rev-vdW-DF2 run on Pb2Cd2SSe3 [#6] finished: volume = 26.1 Å³ per atom
HISS run on CuHg2AlSe2S2 [#42] finished: mean electron mass = 0.15 electron masses
HSE06 run on SnSbTe3 [#11], same cell size and shape as GeSbTe3 (remark: doubtful) finished: density of states within about 0.2 eV of the Fermi level = 0.360 states/eV per atom
r²SCAN run on AuSbO4 [I-4] finished: volume = 15.2 Å³ per atom